Calculated properties

formula	space group	system	functional	remark	result
monoclinic Ca3Pt4Ga2(110) slab	C2/m	7.8 Å film	HSE06	-	work function 3.3 eV
hexagonal Ti4SiC2As(11-20) slab	P-6m2	7.7 Å film	r²SCAN	-	surface energy 2.2 J/m2
monoclinic calcium metavanadate (CaV2O6)	C2/c	(110) slab, 14.0 Å film	HSE06	-	electron affinity 3.3 eV
monoclinic K2ScBiTe4	P2/m	-	HSE06	-	calculated widest gap near the Fermi level 2.108 eV; calculated gap between filled and empty levels 2.108 eV
monoclinic In2Al3P4Sb(010) slab	Cm	8.2 Å film	r²SCAN	-	surface energy 0.7 J/m2
tetragonal CuGaSiSe4	I-4	Zn incorporated on the Ga sublattice, 1 in 5	HSE06	-	calculated widest gap near the Fermi level 2.619 eV; calculated gap between filled and empty levels 0.000 eV
orthorhombic dicalcium manganate (Ca2MnO4)	Pbam	(010) slab, 9.2 Å film	PBEsol	-	surface energy 1.6 J/m2
orthorhombic Cs2IrOCl5	Cmcm	F incorporated on the O sublattice, 1 in 4	HISS	doubtful	calculated widest gap near the Fermi level 2.626 eV
rock-salt indium(III) nitride	Fm-3m	Pd incorporated on the In sublattice, 25% Pd	r²SCAN	-	lattice constant a 4.598 Å; mean distance from the doped site to its 6 nearest neighbours 2.299 Å; change in volume per atom -3.645 %
monoclinic nickel(II) diselenite (NiSe2O5)	C2/c	-	HSE06	-	calculated widest gap near the Fermi level 4.615 eV; calculated gap between filled and empty levels 4.615 eV; largest spin moment on one atom 1.774 μB
Sr2Ag6Sn	-	(10-10) thin film, about 10 Å thick (on the ordered crystal's own axes)	vdW-DF-cx	-	density of states within about 0.2 eV of the Fermi level 0.412 states/eV per atom
orthorhombic TiWB2	Pmc21	-	r2SCAN+SOC	-	density of states within about 0.4 eV of the Fermi level 0.197 states/eV per atom
MgBeZnTe3	P3m1	(11-20) surface, 6.4 Å film	r2SCAN+D3(BJ)	doubtful: it includes the strain energy of another functional's geometry	surface energy 0.4 J/m2
HfMnIr2	Fm-3m	(110) surface, 6.7 Å film	PBEsol+SOC	doubtful: it includes the strain energy of another functional's geometry	surface energy 2.2 J/m2
monoclinic Ga2AsSb(100) slab	P21	7.6 Å film	HSE06	doubtful: this k-mesh is coarse for a metal	electron affinity 4.1 eV
trigonal Ba2MgF6(10-10) slab	P-3m1	19.9 Å film	SevenNet-0 (machine-learned potential)	-	surface energy 0.6 J/m2
monoclinic MgHg6Te7	Cm	Se incorporated on the Te sublattice (site 7 of 7), 1 in 21	PET-OMAD-S (machine-learned potential)	-	substitution energy -0.1 eV
monoclinic TaNb3Ru5Co	Cm	-	r²SCAN	-	density 11.31 g/cm³; mean distance to the nearest neighbour 2.607 Å; lattice constant a 14.23 Å; lattice constant b 4.199 Å; lattice constant c 5.364 Å; β of the conventional cell 110.2 °
half-Heusler HfNiSi	-	-	PBEsol	-	highest zone-centre vibration of the computed cell 347.5 cm⁻¹
CdHg3SeTe3	R3m	Br substituting for Se, 1 in 4	r²SCAN	-	lattice constant a 9.235 Å; lattice constant c 11.30 Å; mean distance from the doped site to its 4 nearest neighbours 3.169 Å; change in volume per atom 2.676 %
LiSb3O4Cl2	Amm2	(110) surface, 5.6 Å film	PBEsol+D3	doubtful: it includes the strain energy of another functional's geometry	surface energy 0.8 J/m2
monoclinic HPbSeBr	C2/m	S incorporated on the Br sublattice, 1 in 6	HSE06	doubtful: it includes the strain energy of another functional's geometry	substitution energy 2.4 eV
Au2Ag3Zn6	-	(001) thin film, about 10 Å thick (on the ordered crystal's own axes), with Hg for the outermost Au	PBEsol+D3(BJ)	doubtful	density of states within about 0.2 eV of the Fermi level 0.348 states/eV per atom
titanium(II) bromide (TiBr2)	-	vanadium incorporated on the Ti sublattice in a sheet, 8.33% V	PBEsol	-	electron affinity 4.0 eV